Computed values

Crystal & Symmetry & Functional & Computed band gap Eg [eV] \\
\hline
FrNa2AsTe4 & I-42m, #121 & DFT-PBEsol & 0.2 \\